crystal	space group	system	theory	average volume per atom [Å^3/atom]
RhCo3Ag3Cu	P-4m2, #115	ε_biax = -1.5% in the (110) plane	GGA-PBEsol	13
MgCd5Se6	C222	-	PET-OMAD-S (machine-learned potential)	28